MACE-MPA-0 (machine-learned potential) gives RuNiCu (No. 107) (remark: without LO-TO splitting) a top optical phonon of 216 cm⁻¹. PET-MAD-S 1.6+D3(BJ) (machine-learned potential) predicts that Ga₂AlAsSb₂ (No. 44) (remark: without LO-TO splitting) has a top optical phonon of 350 cm⁻¹. PBE+D3(BJ) predicts that InGaSeTe (No. 160) (remark: without LO-TO splitting) has a top optical phonon of 251 cm⁻¹. DFT (PBEsol) predicts that ScVMnCo (No. 99) (remark: without LO-TO splitting) has a top optical phonon of 353 cm⁻¹. MACE-MPA-0 (machine-learned potential) predicts that In2PSb (R-3m) (remark: without LO-TO splitting) has a top optical phonon of 160 cm⁻¹. EAM (force field) predicts that AgCuAl₂ (No. 187) (remark: doubtful: it relaxed to a cell whose proportions differ from the given one's by over 8%; without LO-TO splitting) has a top optical phonon of 275 cm⁻¹. SevenNet-l3i5+D3(BJ) (machine-learned potential) predicts that BiSbSe₃ (No. 160) (remark: without LO-TO splitting) has a top optical phonon of 189 cm⁻¹. EAM (force field) gives Fe2CoNi (Pmmm) (remark: without LO-TO splitting) a top optical phonon of 297 cm⁻¹.